Computed values

crystal	symmetry	functional	calculated energy gap [eV]	measured
hafnium disulfide	P63mc	hybrid DFT (HSE06)	1.9	HfS2 (P-3m1): band gap 1.96 eV
PtK4Te2	R-3m	r2SCAN+rVV10	1.7	-